Compound & Space group & System & Method & Result \\
\hline
rutile vanadium dioxide(001) & - & 4.1 Å thick & PET-MAD-S 1.6 (machine-learned potential) & surface energy 1.53 J/m² \\
Ni2Ag3 & C2/m & - & EAM (force field) & volume 15.1 Å³ per atom \\
GeSi2 & P3m1 & Al substituting for Si (next to 4 Si), 1 in 16 & HSE & calculated widest gap near the Fermi level 0.904 eV; calculated gap between filled and empty levels 0.000 eV \\
Na7LiB4O10 & P1 & - & GGA-PBE & formation energy -2.11 eV per atom \\